Computed values

MnTi3 in Cmcm
functional: r²SCAN
electric field gradient (EFG) Vzz at manganese nuclei: -1.56 ×10²¹ V/m²
asymmetry parameter η of the Mn EFG tensor: 0.93
Mn quadrupolar coupling constant CQ (absolute value): 12.4 MHz
position of the highest-frequency peak in the manganese NQR spectrum: 3.33 MHz

Co3Fe2Mn in P4/mmm
functional: r²SCAN
electric field gradient (EFG) Vzz at manganese nuclei: 0.22 ×10²¹ V/m²
asymmetry parameter η of the Mn EFG tensor: 0.00
Mn quadrupolar coupling constant CQ (absolute value): 1.74 MHz
position of the highest-frequency peak in the manganese NQR spectrum: 0.523 MHz
electric field gradient (EFG) Vzz at iron nuclei: -0.12 ×10²¹ V/m²
asymmetry parameter η of the Fe EFG tensor: 0.00

Ga3Nb2Rh in P63/mmc
functional: r²SCAN
electric field gradient (EFG) Vzz at niobium nuclei: -1.14 ×10²¹ V/m²
asymmetry parameter η of the Nb EFG tensor: 0.00
Nb quadrupolar coupling constant CQ (absolute value): 8.83 MHz
position of the highest-frequency peak in the niobium NQR spectrum: 1.47 MHz
electric field gradient (EFG) Vzz at rhodium nuclei: 2.06 ×10²¹ V/m²
asymmetry parameter η of the Rh EFG tensor: 0.00

Na2Ni3Se4 in Fmmm
functional: r²SCAN
electric field gradient (EFG) Vzz at sodium nuclei: 0.33 ×10²¹ V/m²
asymmetry parameter η of the Na EFG tensor: 0.52
Na quadrupolar coupling constant CQ (absolute value): 0.820 MHz
position of the highest-frequency peak in the sodium NQR spectrum: 0.428 MHz
electric field gradient (EFG) Vzz at selenium nuclei: -4.00 ×10²¹ V/m²
asymmetry parameter η of the Se EFG tensor: 0.13

STe3Y4 in Cmmm
functional: r2SCAN+rVV10
electric field gradient (EFG) Vzz at sulfur nuclei: -0.86 ×10²¹ V/m²
asymmetry parameter η of the S EFG tensor: 0.41
S quadrupolar coupling constant CQ (absolute value): 1.44 MHz
position of the highest-frequency peak in the sulfur NQR spectrum: 0.741 MHz

AgCuZn3 in Pnma
functional: r²SCAN
electric field gradient (EFG) Vzz at copper nuclei: 1.23 ×10²¹ V/m²
asymmetry parameter η of the Cu EFG tensor: 0.35
Cu quadrupolar coupling constant CQ (absolute value): 6.53 MHz
position of the highest-frequency peak in the copper NQR spectrum: 3.33 MHz
electric field gradient (EFG) Vzz at silver nuclei: 1.43 ×10²¹ V/m²
asymmetry parameter η of the Ag EFG tensor: 0.05

MnO4Sr in P21/c
functional: r2SCAN+U
electric field gradient (EFG) Vzz at strontium nuclei: 5.01 ×10²¹ V/m²
asymmetry parameter η of the Sr EFG tensor: 0.41
Sr quadrupolar coupling constant CQ (absolute value): 37.0 MHz
position of the highest-frequency peak in the strontium NQR spectrum: 6.08 MHz
electric field gradient (EFG) Vzz at manganese nuclei: 9.36 ×10²¹ V/m²
asymmetry parameter η of the Mn EFG tensor: 0.64

Ba4ZrRu3O12 in R-3m
functional: r²SCAN
electric field gradient (EFG) Vzz at zirconium nuclei: 1.24 ×10²¹ V/m²
asymmetry parameter η of the Zr EFG tensor: 0.01
Zr quadrupolar coupling constant CQ (absolute value): 5.26 MHz
position of the highest-frequency peak in the zirconium NQR spectrum: 1.58 MHz

Al2B2F2O6Sn in I41/amd
functional: r²SCAN
electric field gradient (EFG) Vzz at aluminum nuclei: -1.52 ×10²¹ V/m²
asymmetry parameter η of the Al EFG tensor: 0.00
Al quadrupolar coupling constant CQ (absolute value): 5.39 MHz
position of the highest-frequency peak in the aluminum NQR spectrum: 1.62 MHz
electric field gradient (EFG) Vzz at tin nuclei: -21.0 ×10²¹ V/m²
asymmetry parameter η of the Sn EFG tensor: 0.32

YbZrAs2 in R-3m
functional: r²SCAN
electric field gradient (EFG) Vzz at zirconium nuclei: -1.86 ×10²¹ V/m²
asymmetry parameter η of the Zr EFG tensor: 0.00
Zr quadrupolar coupling constant CQ (absolute value): 7.91 MHz
position of the highest-frequency peak in the zirconium NQR spectrum: 2.37 MHz
electric field gradient (EFG) Vzz at arsenic nuclei: -0.69 ×10²¹ V/m²
asymmetry parameter η of the As EFG tensor: 0.00

Nb2NiRh in I4/mmm
functional: r²SCAN
electric field gradient (EFG) Vzz at niobium nuclei: -2.29 ×10²¹ V/m²
asymmetry parameter η of the Nb EFG tensor: 0.00
Nb quadrupolar coupling constant CQ (absolute value): 17.7 MHz
position of the highest-frequency peak in the niobium NQR spectrum: 2.95 MHz
electric field gradient (EFG) Vzz at nickel nuclei: -0.73 ×10²¹ V/m²
asymmetry parameter η of the Ni EFG tensor: 0.00

F4GaIn in C2/m
functional: r²SCAN
electric field gradient (EFG) Vzz at indium nuclei: -3.38 ×10²¹ V/m²
asymmetry parameter η of the In EFG tensor: 0.41
In quadrupolar coupling constant CQ (absolute value): 63.1 MHz
position of the highest-frequency peak in the indium NQR spectrum: 10.4 MHz
electric field gradient (EFG) Vzz at gallium nuclei: -6.50 ×10²¹ V/m²
asymmetry parameter η of the Ga EFG tensor: 0.02

UPTe in I4/mmm
functional: r²SCAN
electric field gradient (EFG) Vzz at phosphorus nuclei: 11.8 ×10²¹ V/m²
asymmetry parameter η of the P EFG tensor: 0.87
electric field gradient (EFG) Vzz at tellurium nuclei: 1.42 ×10²¹ V/m²
asymmetry parameter η of the Te EFG tensor: 0.60

Bi3MgNb2Rh3 in Cc
functional: r²SCAN
electric field gradient (EFG) Vzz at magnesium nuclei: -0.39 ×10²¹ V/m²
asymmetry parameter η of the Mg EFG tensor: 0.17
Mg quadrupolar coupling constant CQ (absolute value): 1.86 MHz
position of the highest-frequency peak in the magnesium NQR spectrum: 0.553 MHz

In2S2Se in P-3m1
functional: r2SCAN+rVV10
electric field gradient (EFG) Vzz at indium nuclei: 8.06 ×10²¹ V/m²
asymmetry parameter η of the In EFG tensor: 0.00
In quadrupolar coupling constant CQ (absolute value): 150 MHz
position of the highest-frequency peak in the indium NQR spectrum: 25.1 MHz
electric field gradient (EFG) Vzz at selenium nuclei: 0.008 ×10²¹ V/m²
asymmetry parameter η of the Se EFG tensor: 0.00

Cl8H2NaNp in P-1
functional: r2SCAN+rVV10
electric field gradient (EFG) Vzz at sodium nuclei: -0.20 ×10²¹ V/m²
asymmetry parameter η of the Na EFG tensor: 0.38
Na quadrupolar coupling constant CQ (absolute value): 0.504 MHz
position of the highest-frequency peak in the sodium NQR spectrum: 0.258 MHz
electric field gradient (EFG) Vzz at hydrogen nuclei: 2.38 ×10²¹ V/m²
asymmetry parameter η of the H EFG tensor: 0.02

Br2Cl2Cs2Sn in I4/mmm
functional: r2SCAN+rVV10
electric field gradient (EFG) Vzz at bromine nuclei: 10.7 ×10²¹ V/m²
asymmetry parameter η of the Br EFG tensor: 0.00
Br quadrupolar coupling constant CQ (absolute value): 80.0 MHz
position of the highest-frequency peak in the bromine NQR spectrum: 40.0 MHz
electric field gradient (EFG) Vzz at chlorine nuclei: 9.61 ×10²¹ V/m²
asymmetry parameter η of the Cl EFG tensor: 0.14

AuGa4La2Rh3 in P-4m2
functional: r²SCAN
electric field gradient (EFG) Vzz at lanthanum nuclei: 2.88 ×10²¹ V/m²
asymmetry parameter η of the La EFG tensor: 0.07
La quadrupolar coupling constant CQ (absolute value): 14.4 MHz
position of the highest-frequency peak in the lanthanum NQR spectrum: 3.08 MHz

GaSb3Ta2 in P-4m2
functional: r²SCAN
electric field gradient (EFG) Vzz at tantalum nuclei: -21.6 ×10²¹ V/m²
asymmetry parameter η of the Ta EFG tensor: 0.39
Ta quadrupolar coupling constant CQ (absolute value): 1654 MHz
position of the highest-frequency peak in the tantalum NQR spectrum: 349 MHz
electric field gradient (EFG) Vzz at gallium nuclei: -9.92 ×10²¹ V/m²
asymmetry parameter η of the Ga EFG tensor: 0.00

BaBr6PuRb in P-31c
functional: r2SCAN+U
electric field gradient (EFG) Vzz at rubidium nuclei: 0.79 ×10²¹ V/m²
asymmetry parameter η of the Rb EFG tensor: 0.17
Rb quadrupolar coupling constant CQ (absolute value): 2.56 MHz
position of the highest-frequency peak in the rubidium NQR spectrum: 1.28 MHz
electric field gradient (EFG) Vzz at barium nuclei: 4.69 ×10²¹ V/m²
asymmetry parameter η of the Ba EFG tensor: 0.07

GaMnNbO6 in P42nm
functional: r2SCAN+U
electric field gradient (EFG) Vzz at manganese nuclei: -0.70 ×10²¹ V/m²
asymmetry parameter η of the Mn EFG tensor: 0.63
Mn quadrupolar coupling constant CQ (absolute value): 5.56 MHz
position of the highest-frequency peak in the manganese NQR spectrum: 1.56 MHz
electric field gradient (EFG) Vzz at gallium nuclei: -1.67 ×10²¹ V/m²
asymmetry parameter η of the Ga EFG tensor: 0.06

YMgZr in Pmmn
functional: r²SCAN
electric field gradient (EFG) Vzz at zirconium nuclei: -7.45 ×10²¹ V/m²
asymmetry parameter η of the Zr EFG tensor: 0.77
Zr quadrupolar coupling constant CQ (absolute value): 31.7 MHz
position of the highest-frequency peak in the zirconium NQR spectrum: 8.71 MHz

Ca2InN in Cmcm
functional: r²SCAN
electric field gradient (EFG) Vzz at indium nuclei: 14.4 ×10²¹ V/m²
asymmetry parameter η of the In EFG tensor: 0.28
In quadrupolar coupling constant CQ (absolute value): 270 MHz
position of the highest-frequency peak in the indium NQR spectrum: 44.6 MHz
electric field gradient (EFG) Vzz at nitrogen nuclei: 1.71 ×10²¹ V/m²
asymmetry parameter η of the N EFG tensor: 0.77

GdRh3Si2 in P6/mmm
functional: r²SCAN
electric field gradient (EFG) Vzz at gadolinium nuclei: 7.98 ×10²¹ V/m²
asymmetry parameter η of the Gd EFG tensor: 0.00
Gd quadrupolar coupling constant CQ (absolute value): 245 MHz
position of the highest-frequency peak in the gadolinium NQR spectrum: 123 MHz
electric field gradient (EFG) Vzz at rhodium nuclei: 4.12 ×10²¹ V/m²
asymmetry parameter η of the Rh EFG tensor: 0.01